## Zn2HgAsI3 in Pm
DFT (r2SCAN) results
volume: 34.8 Å³/atom